At the diffusion Monte Carlo on cohesion (with LDA's fixed nodes) level, KBaBr<sub>3</sub> (R-3) shows a cohesive energy by diffusion Monte Carlo of 3.69 eV per atom.

According to diffusion Monte Carlo on cohesion (with LDA's fixed nodes), Ba2SiSe3S (P21) has a cohesive energy by diffusion Monte Carlo of 4.57 eV per atom.

At the diffusion Monte Carlo on cohesion (with LDA's fixed nodes) level, beta-K2SO4-type Ba<sub>2</sub>SiO<sub>4</sub> shows a cohesive energy by diffusion Monte Carlo of 6.16 eV per atom.

At the diffusion Monte Carlo on cohesion (with LDA's fixed nodes) level, Cs<sub>2</sub>SiP<sub>2</sub> (Ibam) shows a cohesive energy by diffusion Monte Carlo of 3.23 eV per atom.

At the diffusion Monte Carlo on cohesion (with LDA's fixed nodes) level, CaMg<sub>2</sub>Sb<sub>2</sub> (P-3m1) shows a cohesive energy by diffusion Monte Carlo of 2.89 eV per atom.

At the diffusion Monte Carlo on cohesion (with LDA's fixed nodes) level, ordered Ba<sub>0.5</sub>Sr<sub>0.5</sub>O (R-3m) shows a cohesive energy by diffusion Monte Carlo of 5.16 eV per atom.

According to diffusion Monte Carlo on cohesion (with LDA's fixed nodes), (SOF<sub>3</sub>)(AsF<sub>6</sub>) (Pnma) has a cohesive energy by diffusion Monte Carlo of 3.36 eV per atom.

At the diffusion Monte Carlo on cohesion (with LDA's fixed nodes) level, Na<sub>4</sub>Mg(SCN)<sub>6</sub> (P-31c) shows a cohesive energy by diffusion Monte Carlo of 4.61 eV per atom.

According to diffusion Monte Carlo on cohesion (with LDA's fixed nodes), Sb(SH)S (Pnma) has a cohesive energy by diffusion Monte Carlo of 2.962 eV per atom.

According to diffusion Monte Carlo on cohesion (with LDA's fixed nodes), Cs<sub>2</sub>K(CO<sub>3</sub>)F (C2) has a cohesive energy by diffusion Monte Carlo of 4.54 eV per atom.

According to diffusion Monte Carlo on cohesion (with LDA's fixed nodes), baddeleyite-type ScOF has a cohesive energy by diffusion Monte Carlo of 6.544 eV per atom.

According to diffusion Monte Carlo on cohesion (with LDA's fixed nodes), As (I-43m) has a cohesive energy by diffusion Monte Carlo of 2.72 eV per atom. Measurements on As (R-3m) find a cohesive energy of 3 eV per atom (sublimation energy).

At the diffusion Monte Carlo on cohesion (with LDA's fixed nodes) level, Mg3SiO4F2 (Pnma) shows a cohesive energy by diffusion Monte Carlo of 5.61 eV per atom.

At the diffusion Monte Carlo on cohesion (with LDA's fixed nodes) level, Na<sub>3</sub>BS<sub>3</sub> (C2/c) shows a cohesive energy by diffusion Monte Carlo of 3.73 eV per atom.

According to diffusion Monte Carlo on cohesion (with LDA's fixed nodes), CsSb<sub>5</sub>Te<sub>8</sub> (C2/m) has a cohesive energy by diffusion Monte Carlo of 2.61 eV per atom.

According to diffusion Monte Carlo on cohesion (with LDA's fixed nodes), ordered Sr<sub>0.5</sub>Ca<sub>0.5</sub>Al<sub>2</sub>O<sub>4</sub> (P2<sub>1</sub>) has a cohesive energy by diffusion Monte Carlo of 6.21 eV per atom.

According to diffusion Monte Carlo on cohesion (with LDA's fixed nodes), Y<sub>2</sub>OSe<sub>2</sub> (C2/m) has a cohesive energy by diffusion Monte Carlo of 6.14 eV per atom.

According to diffusion Monte Carlo on cohesion (with LDA's fixed nodes), Ba<sub>2</sub>MgTeO<sub>6</sub> (Fm-3m) has a cohesive energy by diffusion Monte Carlo of 4.78 eV per atom.

At the diffusion Monte Carlo on cohesion (with LDA's fixed nodes) level, cotunnite-type CaH<sub>2</sub> (Pnma) shows a cohesive energy by diffusion Monte Carlo of 2.84 eV per atom. When it is measured, the cohesive energy is 2.75 eV per atom.

At the diffusion Monte Carlo on cohesion (with LDA's fixed nodes) level, pretulite (ScPO<sub>4</sub>) shows a cohesive energy by diffusion Monte Carlo of 6.33 eV per atom.

At the diffusion Monte Carlo on cohesion (with LDA's fixed nodes) level, Mg<sub>2</sub>ZnN<sub>2</sub> (I4/mmm) shows a cohesive energy by diffusion Monte Carlo of 3.29 eV per atom.

At the diffusion Monte Carlo on cohesion (with LDA's fixed nodes) level, Sr<sub>2</sub>Ca<sub>2</sub>Sb<sub>2</sub>O (I4/mmm) shows a cohesive energy by diffusion Monte Carlo of 4.00 eV per atom.

According to diffusion Monte Carlo on cohesion (with LDA's fixed nodes), SbSiSe (C2/m) has a cohesive energy by diffusion Monte Carlo of 3.44 eV per atom.

According to diffusion Monte Carlo on cohesion (with LDA's fixed nodes), Ba8SrB6N12 (Pm-3m) has a cohesive energy by diffusion Monte Carlo of 5.30 eV per atom.

According to diffusion Monte Carlo on cohesion (with LDA's fixed nodes), SrCa<sub>2</sub>O<sub>3</sub> (Immm) has a cohesive energy by diffusion Monte Carlo of 5.40 eV per atom.

According to diffusion Monte Carlo on cohesion (with LDA's fixed nodes), YAlCO (P6<sub>3</sub>mc) has a cohesive energy by diffusion Monte Carlo of 6.44 eV per atom.

According to diffusion Monte Carlo on cohesion (with LDA's fixed nodes), SbSeBr (Pnma) has a cohesive energy by diffusion Monte Carlo of 2.66 eV per atom.

At the diffusion Monte Carlo on cohesion (with LDA's fixed nodes) level, CaTeO<sub>3</sub> (P2<sub>1</sub>) shows a cohesive energy by diffusion Monte Carlo of 4.45 eV per atom.

According to diffusion Monte Carlo on cohesion (with LDA's fixed nodes), antifluorite Rb<sub>2</sub>O (Fm-3m) has a cohesive energy by diffusion Monte Carlo of 2.55 eV per atom. Experiment gives it a cohesive energy of 2.57 eV per atom.

According to diffusion Monte Carlo on cohesion (with LDA's fixed nodes), SrAlSiH (P3m1) has a cohesive energy by diffusion Monte Carlo of 3.49 eV per atom.

According to diffusion Monte Carlo on cohesion (with LDA's fixed nodes), Mg<sub>3</sub>Al<sub>2</sub>Se<sub>6</sub> (R3) has a cohesive energy by diffusion Monte Carlo of 3.75 eV per atom.

According to diffusion Monte Carlo on cohesion (with LDA's fixed nodes), KH2PO3S (Cm) has a cohesive energy by diffusion Monte Carlo of 4.14 eV per atom.